DFT results

MACE-MPA-0 (machine-learned potential) gives HfWCSi (space group R3m) an elastic constant C44 of 48.45 GPa, a Poisson's ratio (Hill average) of 0.306, a longitudinal speed of sound in a polycrystal of 4.322 km/s, a transverse speed of sound in a polycrystal of 2.283 km/s and an elastic Debye temperature of 314.9 K.

r2SCAN+rVV10 predicts that Al6 Sc1 Y2 Zn6 (space group Fmmm, #69) (uniaxial strain ∥ [001]: -2.4%) has a volume of 17.4 Å³ per atom.

DFT-PBEsol predicts that Co3 Ir3 Ta2 (space group Pm, #6) (at the lattice parameters of Mo2Ir3Co3) has a reflectance at 589 nm of 57.98 %, a refractive index at 589 nm of 4.850, an extinction coefficient at 589 nm of 3.456, a refractive index at 193 nm of 1.378 and an extinction coefficient at 193 nm of 2.562.

DFT-HSE06 predicts that NiAs-type baria (-0.8% equibiaxial strain in (11-20)) has a strain normal to the (11-20) plane of 0.701 %.

DFT-PBEsol predicts that Al2 Ge1 Mn1 (space group Cmcm, #63) (-1.5% equibiaxial strain in (010)) has a lattice constant a of 3.767 Å, a lattice constant b of 7.794 Å, a lattice constant c of 7.763 Å, a density of 5.291 g/cm³, a mean distance to the nearest neighbour of 2.458 Å and a shortest distance from Al to its first shell of neighbours of 2.524 Å.

r2SCAN+rVV10 predicts that Mg1 Pb1 Sn2 Te4 (space group Cmmm, #65) (remark: doubtful: it includes the strain energy of another functional's geometry) has an energy of formation of -0.50 eV per atom.

DFT-r2SCAN gives Au2 V1 (space group Immm, #71) (remark: not the ground state; doubtful: it relaxed to a cell whose proportions differ from the given one's by over 8%; without LO-TO splitting) a top optical phonon of 206 cm⁻¹.

SCAN predicts that CoTeCl (space group P21/m) has a hole mass (harmonic mean over directions) of 1.591 m_e.